1. KTh2Se6 (Immm): r²SCAN+rVV10 interband ε2 (3 eV) 2.1, interband ε2 (5 eV) 5.3